DFT results

crystal & symmetry & system & method & wavenumber of the lowest-lying optical phonon at the Brillouin zone centre (negative if imaginary) [cm-1] \\
\hline
Sr$_2$CaPbTe$_4$ & P2/m, #10 & under uniaxial strain of +1% in the [001] direction & HSE06 & 41.11 \\
CdHgSeTe & Pm & +0.8% uniaxial strain along [001] & r2SCAN & 18.54 \\